First-principles data

formula, space group, case, theory, calculated smallest direct gap [eV]
tetragonal Tl₂HgSiSe₄, "I4̄2m, tetragonal", -, PBEsol, 0.639
orthorhombic GaAlSb₂, "Pmn2₁, orthorhombic", "(100) face, film 4.3 angstroms in thickness", LAK, 1.688
orthorhombic InGaAlP₃, "Cmc2₁, orthorhombic", "(110) face, film 3.9 angstroms in thickness", HISS, 3.440
rhombohedral zinc metasilicate, "R3m, rhombohedral", -, PBEsol, 2.366